Compound, Space group, System, Method, Remark, Result
Cu1 Ir1 Rh1 Si1, "F-43m, no. 216", "Pd_Cu defect, 1 in every 8 substituted", HSE06, -, DOS near EF (about ±0.4 eV) 0.290 states/eV per atom
N3 Sc1 Y2(010) slab, "Immm, no. 71", d_slab = 4.8 Å, HSE06, -, electron affinity χ 1.88 eV
Ir2 Mg3 Rh1 Sn3, "P-62m, no. 189", "neutral Mg_Sn defect, vs. pure elements, 27 atoms/cell", HSE06, doubtful: it includes the strain energy of another functional's geometry, formation enthalpy 0.28 eV
scheelite-type scandium orthovanadate, "I41/a, no. 88", "Zn_Sc defect, 1 in every 10 substituted", r2SCAN+rVV10, -, total magnetic moment per cell 1 μ_B; highest spin magnetic moment among all atomic sites 0.041 μ_B
ordered K2.5Li0.5Sb, "R-3m, no. 166", -, BEEF-vdW, -, elastic tensor component C44 1.27 GPa; νH 0.345
H1 K1 O1, "P21/c, no. 14", "Cs_K defect, 1 in every 24 substituted", LDA, doubtful: it includes the strain energy of another functional's geometry, substitution energy 0.41 eV
Bi2 Cu1 Y1(100) slab, "P4/nmm, no. 129", d_slab = 6.7 Å, HSE06, -, DOS near EF (about ±0.2 eV) 0.392 states/eV per atom
Cl6 Mn1 Na1 Tl2, "I4/m, no. 87", "Sr_Na defect, 1 in every 5 substituted", r2SCAN+rVV10, -, total magnetic moment per cell 21 μ_B; highest spin magnetic moment among all atomic sites 3.944 μ_B
Y5IrZn4, P4/mmm, "neutral Ir-on-Zn antisite (14-fold site), 40-atom cell", r2SCAN, -, DOS near EF (about ±0.4 eV) 0.637 states/eV per atom
Mg1 Ni1 Pt2, "P4/mmm, no. 123", "neutral O_i defect, vs. pure elements, 32 atoms/cell", PBEsol, -, formation enthalpy 1.65 eV
MoS2Cl3, P21/c, -, HSE06+D3(BJ), -, calculated maximum bandgap in the neighbourhood of the Fermi energy 2.322 eV; calculated energy gap between occupied and unoccupied states 2.322 eV
Au2 Rh1 Sc1(100) slab, "I-4m2, no. 119", d_slab = 4.0 Å, SG4, doubtful: it includes the strain energy of another functional's geometry, surface energy 1.70 J m⁻²
A15 V3Au, Pm-3n, -, PBEsol+DMFT, -, long-time d-shell moment in the paramagnet (maximum over sites) 0.538 μ_B; max. instantaneous d moment 1.994 μ_B
Rh5 Ru4(110) slab, "I4/mmm, no. 139", d_slab = 11.3 Å, vdW-DF3-opt1, -, DOS near EF (about ±0.2 eV) 1.319 states/eV per atom
Co1 Ru5 Sc6(001) slab, "Immm, no. 71", d_slab = 13.4 Å, HISS, -, calculated band-gap energy 0.00 eV
Br1 F1 O1 Sn2(110) slab, "Cmme, no. 67", d_slab = 5.1 Å, LDA, -, electron affinity χ 2.88 eV
Y6S3Te2Se4, P1, -, r2SCAN+rVV10, doubtful, conduction-band effective mass 0.71 m_e
monoclinic iron(III) arsenate, -, "Ti_Fe defect, 1 in every 8 substituted", r2SCAN, not the ground state; doubtful, substitution energy -4.52 eV
Sc3Ni2Ga, P4/mmm, "Cu substituting for Ni, 1 in 8", HSE06, -, substitution energy 0.37 eV
In2 Ta1 Ti3(110) slab, "P4/mmm, no. 123", d_slab = 7.0 Å, PBEsol, -, work function φ 4.38 eV
Ag2 B1 Ga1 O4(100) slab, "I-4, no. 82", d_slab = 7.3 Å, HSE06, -, mean nearest-neighbor separation 1.696 Å; film thickness t from the outermost nuclear positions 7.483 Å; shortest nearest-neighbor distance 1.432 Å
I4 Li1 Mn1 Na1, "I-4, no. 82", -, PBE0-1/3, -, calculated band-gap energy 5.78 eV
Hf2 N4 Sc1 Zr1, "P2/m, no. 10", "neutral V_Sc defect, vs. pure elements, 32 atoms/cell", SG4, doubtful: it includes the strain energy of another functional's geometry, formation enthalpy 3.77 eV
C2 Ca1 Rh1 Ru1(100) slab, "I-4m2, no. 119", d_slab = 14.8 Å, PBEsol, -, DOS near EF (about ±0.2 eV) 0.414 states/eV per atom